Simulation summary

We ran r2SCAN on WNb2 [P-1] and found that its mass per unit volume is 11.93 g/cc, its mean nearest-neighbor separation is 2.768 angstrom, its unit-cell edge length a is 2.819 angstrom, its cell length b is 5.396 angstrom, its cell parameter along the c axis is 7.059 angstrom and its average nearest-neighbor distance at the 8-coordinate Nb site is 2.819 angstrom.
We ran rVV10 on C34H28N4 [C2/m] (6 GPa) (remark: without LO-TO splitting) and found that its highest Γ-point phonon frequency is 3225 1/cm.
We ran r2SCAN on TaZr4W5 [P4/mmm] and found that its cell volume per atom is 18.3 Å³ per atom.
We ran CHGNet 0.3.0+D3(BJ) (machine-learned potential) on SeO2 [Pmc21] (under biaxial strain of +2% in the (010) plane) (remark: doubtful: it relaxed to a cell whose proportions differ from the given one's by over 8%) and found that its strain energy per atom is 2.293 meV per atom and its half-trace of the in-plane stress tensor (compression negative) is 1.046 GPa.
We ran PBEsol on HgIn4Sb4Te [R3m] (at the lattice parameters of HgIn4As4Te) (remark: doubtful: the gap is so narrow that the bands may be inverted) and found that its effective mass of electrons is 0.02 m0.
When Cs2PdBi2 [Cmcm] is calculated with WC (remark: doubtful: it includes the strain energy of another functional's geometry), the formation enthalpy is -0.39 eV atom⁻¹.
We ran r2SCAN on Na2CdBr4 [Cmmm] and found that its formation enthalpy is -1.60 eV atom⁻¹.
When Ta4C5 [I4/m] is calculated with SOGGA, the density of states N(E) averaged over approximately EF ± 0.2 eV is 0.371 states/eV per atom.
When SnSe2 [Pa-3] is calculated with rSCAN (remark: doubtful), the density of states N(E) averaged over approximately EF ± 0.4 eV is 0.486 states/eV per atom.
When Al2SnGeO7 [Cm] is calculated with r2SCAN, the effective mass of electrons is 0.37 m0.
When CaO2 [Fm-3m] is calculated with MACE-MPA-0 (machine-learned potential), the cell volume per atom is 14.1 Å³ per atom.
We ran r2SCAN on CrNi6As [P4/mmm] and found that its mass per unit volume is 8.858 g/cc, its mean nearest-neighbor separation is 2.508 angstrom, its unit-cell edge length a is 3.564 angstrom, its cell parameter along the c axis is 7.072 angstrom and its average nearest-neighbor distance at the 12-coordinate As site is 2.511 angstrom.
When SiN [Pnnm] (8 GPa) is calculated with HSE06, the calculated band-gap energy is 2.66 eV.
When Y2Mn3CoSi4 [P-4m2] is calculated with PBEsol+DMFT, the largest screened d-shell local moment in the paramagnetic phase is 2.285 μ_B and the maximum instantaneous local moment of a d shell is 2.806 μ_B.
When Si3As4 [P-43m] (-4.5% [111] uniaxial strain) is calculated with r2SCAN (remark: without LO-TO splitting), the highest Γ-point phonon frequency is 442 1/cm.
We ran PBEsol on Cs2TlCrF6 [Fm-3m] and found that its net spin moment is 0.30 μ_B/atom.
We ran r2SCAN on spinel ZnGa2O4 [Fd-3m] (-0.8% uniaxial strain along [001]) and found that its cell volume per atom is 10.4 Å³ per atom.
We ran r2SCAN on SrCaPd8Sn4 [I422] and found that its density of states N(E) averaged over approximately EF ± 0.4 eV is 0.392 states/eV per atom.
We ran PET-MAD-S 1.6 (machine-learned potential) on Sr3Cd2Sn2 [Immm] and found that its cell volume per atom is 33.1 Å³ per atom.
We ran PBEsol on HfVNi4Si4 [Cmmm] (at the lattice parameters of HfZrNi4Si4) and found that its net spin moment is 0.11 μ_B/atom.
When Pd2Ag2Sn3 [Amm2] is calculated with HSE06 (remark: doubtful: it includes the strain energy of another functional's geometry), the formation enthalpy is -0.16 eV atom⁻¹.
When Mg2CdSn2S5 [R3m] is calculated with SevenNet-0 (machine-learned potential) (remark: without LO-TO splitting), the highest Γ-point phonon frequency is 315 1/cm.
When IrCu4Ag [P3m1] is calculated with PBEsol (remark: without LO-TO splitting), the highest Γ-point phonon frequency is 252 1/cm.
We ran LDA on C8H8O2Te2 [P-1] and found that its calculated band-gap energy is 0.63 eV.
When PbS2 [P63mc] is calculated with QSGW, the calculated band-gap energy is 0.88 eV.
We ran SevenNet-0 (machine-learned potential) on Pb4Sn3Te7 [R3m] and found that its Hill shear modulus is 21.82 GPa, its aggregate Young's modulus Y (VRH) is 55.21 GPa, its elastic constant C11 is 67.31 GPa, its elastic constant C12 is 19.50 GPa, its elastic constant C13 is 30.99 GPa and its elastic constant C33 is 55.52 GPa.
When In7AlSb8 [Pmm2] (-4.5% uniaxial strain along [001], other dimensions held) is calculated with r2SCAN (remark: doubtful: a control may not isolate what it is meant to, or may not be quite as described), the density of states N(E) averaged over approximately EF ± 0.4 eV is 0.395 states/eV per atom, the strain energy per atom is 10.55 meV per atom and the uniaxial stress (tension positive) is -5.319 GPa.
We ran rev-vdW-DF2 on Lu2NBi [P4/nmm] and found that its formation enthalpy is -1.34 eV atom⁻¹.
We ran PBEsol on LaSc3Co4Ge2Si2 [I4mm] (under biaxial strain of -3% in the (001) plane) and found that its density of states N(E) averaged over approximately EF ± 0.4 eV is 0.681 states/eV per atom, its strain energy per atom is 8.255 meV per atom and its half-trace of the in-plane stress tensor (compression negative) is -3.650 GPa.
When hexagonal La2O2S [P-3m1] (-2% uniaxial strain along [1-100]) is calculated with r2SCAN, the strain averaged over the two transverse directions is 0.639 %.
We ran PET-MAD-S 1.6 (machine-learned potential) on InS [Fm-3m] (1.5 GPa) and found that its incompressibility is 58 GPa.
When Cu5Ge [R32] is calculated with r2SCAN, the density of states N(E) averaged over approximately EF ± 0.2 eV is 0.273 states/eV per atom.